Calculated properties

According to a mean-field microkinetic model on RPBE//rev-vdW-DF2 (worse than guessing on published processes), thermal ALD of RuAl on Al-terminated RuAl(100) from Ru(Me-amd)2(CO)2, then Al(CH3)2Cl, then H2 (doses: 10 Pa for 2 s then 100 Pa for 10 s then 100 Pa for 10 s, with 5 s purges, Me-amd: N,N'-dimethylacetamidinate) (remark: this model missed its lab check; depends on steps whose barriers are unknown; growth from the precursor alone may be false; the precursor already loosens a ligand as it lands; the model has no sink for the precursor's carbon, so any that stays limits growth; no growth of RuAl; that may be false, as this functional puts deposition too far uphill) has a net Al growth per cycle (100 °C) of 0.00 atoms/nm² and a net Ru growth per cycle (100 °C) of 0.00 atoms/nm².